Computed values

## NdZn₅ in P6/mmm
r²SCAN results
remark: 4f levels left out
calculated band gap E_g: 0.0 eV

## beryllium hydride (BeH₂) in P4̄m2
r²SCAN results
ρ: 0.75 g cm⁻³
atomisation energy per atom: 2.82 eV per atom
expt.: BeH2 (amorphous): density = 0.65 g/cm³ (298 K)

## Lu2SnS5 in Imm2, (010) surface
r²SCAN results
specific surface energy: 0.1 J/m2

## Bi₄Se₃S₃ in Pmc2₁
r2SCAN+rVV10 results
elastic shear modulus: 17 GPa
Young's modulus: 44 GPa